Computed values

Task: estimate the r²SCAN+rVV10 result for the reaction PH3(g) → PH2* + H* (dissociative adsorption) at the two atoms of one dimer (bare Si and bare Si) on otherwise H-covered Si(001)-2×1 (2.36 nm² cell).
Answer: ΔZPE‡ (transition state minus adsorbed state) -0.10 eV, ZPE contribution to the saddle-point energy relative to the separated reactants 0.00 eV, ΔZPE_ads before reaction 0.10 eV and zero-point energy correction to the reaction energy from the separated reactants to the product 0.06 eV